Simulation summary

the reaction NH2* + O* → NH* + OH* on Ni/Si-terminated NiSi(010) (axes b < a < c) by r2SCAN+rVV10//rev-vdW-DF2 (remark: the same calculation in rev-vdW-DF2 missed its lab check) => reaction barrier referenced to the separately adsorbed reactants 1.13 eV
the reaction TiCl4* + AlI2* → AlClI2* + TiCl3* on Al-terminated Al3Ti(110) by r2SCAN+rVV10//rev-vdW-DF2 (remark: the same calculation in rev-vdW-DF2 missed its lab check; the saddle has no imaginary mode on a rigid slab; the program warned about an electronic state) => reaction barrier referenced to the separately adsorbed reactants 0.39 eV
the reaction cyclo[C(CHCH)CHCHCHCHCH]* + O* → cyclo[C(CHC)CHCHCHCHCH]* + OH* on Mo(111) by optB88-vdW//rev-vdW-DF2 (remark: the same calculation in rev-vdW-DF2 missed its lab check) => reaction barrier referenced to the separately adsorbed reactants 0.66 eV
ALD surface step IrF6* + Si* → IrF5* + SiF* on Ir(111) with 7.8 nm⁻² of preadsorbed Si, in-plane cell area 1.03 nm² by optB88-vdW//rev-vdW-DF2 (remark: the same calculation in rev-vdW-DF2 missed its lab check on clean surfaces' barriers; the surface itself rearranges; an adsorbed state may be short-lived; it may split as it lands; only an estimate, as no saddle converged; the top lies below the separated reactants or products) => reaction barrier referenced to the separately adsorbed reactants -0.85 eV
NiAl(110) surface reaction H2O(ad) + O(ad) → 2 OH(ad) (Al/Ni termination) by RPBE//rev-vdW-DF2 => reaction barrier referenced to the separately adsorbed reactants 0.40 eV
reaction Me-amd* + O* → CH3NC(CH3)NCH2* + OH* on Ru(10-11), Me-amd: N,N'-dimethylacetamidinate by optB88-vdW//rev-vdW-DF2 (remark: the same calculation in rev-vdW-DF2 missed its lab check) => reaction barrier referenced to the separately adsorbed reactants 1.57 eV
the reaction RhCl(PF3)2* + Zn* → Rh(PF3)2* + ZnCl* on Rh(111) by rev-vdW-DF2 (remark: this method missed its lab check; the saddle is only one stage's, and another may be higher; DFT didn't follow the whole path; the top lies below the separated reactants or products) => reaction barrier referenced to the separately adsorbed reactants 0.07 eV
step in which adsorbed Rh(CH2CHCH2)(CO)2 and adsorbed H react to give adsorbed Rh(CO)2 and adsorbed CH3CHCH2 on Al/Rh-terminated RhAl(110) by rev-vdW-DF2 (remark: this method missed its lab check; the saddle is only one stage's, and another may be higher; DFT didn't follow the whole path) => reaction barrier referenced to the separately adsorbed reactants 0.76 eV
H2* + F* → HF* + H* on an Si-terminated tetragonal-phase MoSi2(112) slab by optB88-vdW//rev-vdW-DF2 (remark: the same calculation in rev-vdW-DF2 missed its lab check) => reaction barrier referenced to the separately adsorbed reactants 1.75 eV
the reaction Mo(N(CH3)2)2* + H* → Mo(N(CH3)2)* + HN(CH3)2* on Si-terminated Mo3Si(110) by rev-vdW-DF2 (remark: this method missed its lab check; the saddle is only one stage's, and another may be higher; DFT didn't follow the whole path) => reaction barrier referenced to the separately adsorbed reactants 1.18 eV
Ta(CH3)(NH)Cl2(a) + H(a) → Ta(NH)Cl2(a) + CH4(a) on an ε-TaN(10-11) slab terminated by N atoms by optB88-vdW//rev-vdW-DF2 (remark: the same calculation in rev-vdW-DF2 missed its lab check; the barrier may be far too high, as the path may not begin at the reactant's lowest pose) => reaction barrier referenced to the separately adsorbed reactants 1.55 eV
step in which adsorbed Ir(CH2CHCH2)3 and adsorbed H react to give adsorbed Ir(CH2CHCH2)2 and adsorbed CH3CHCH2 on Al/Ir-terminated IrAl(110) by RPBE//rev-vdW-DF2 (remark: only an estimate, as no saddle converged) => reaction barrier referenced to the separately adsorbed reactants 1.02 eV
ALD surface step TiF* + H* → Ti* + HF* on the N/Ti-terminated TiN(100) slab by r2SCAN+rVV10//rev-vdW-DF2 (remark: the same calculation in rev-vdW-DF2 missed its lab check; a structure isn't fully relaxed; freeing the products takes more than this barrier; a reactant or product has no intact minimum) => reaction barrier referenced to the separately adsorbed reactants 2.16 eV
reaction Al(CH3)2* + ScBr3* → Al(CH3)2Br* + ScBr2* on the Al/Sc-terminated Al3Sc(111) surface by optB88-vdW//rev-vdW-DF2 (remark: the same calculation in rev-vdW-DF2 missed its lab check; the saddle is only one stage's, and another may be higher; a lower path, on which other bonds change too, may exist; DFT didn't follow the whole path) => reaction barrier referenced to the separately adsorbed reactants 1.11 eV
the reaction H2O* + F* → HF* + OH* on Si-terminated tetragonal WSi2(112) by optB88-vdW//rev-vdW-DF2 (remark: the same calculation in rev-vdW-DF2 missed its lab check; the surface itself rearranges) => reaction barrier referenced to the separately adsorbed reactants 0.57 eV
reaction TiBr* + H* → Ti* + HBr* on Si-terminated C49-TiSi2(021) (axes a < c < b) by rev-vdW-DF2 (remark: this method missed its lab check; only an estimate, as no saddle converged) => reaction barrier referenced to the separately adsorbed reactants 2.43 eV